Simulation summary

When CH<sub>3</sub>CH<sub>2</sub>CH<sub>2</sub>CH(ads) on TiN(100) with N/Ti termination is calculated with rev-vdW-DF2, the smallest bond length between C of the adsorbate and N of the surface is 1.46 angstrom, the smallest bond length between C of the adsorbate and Ti of the surface is 2.18 angstrom and the r<sub>max</sub>(C–C), adsorbate-internal bonds is 1.53 angstrom.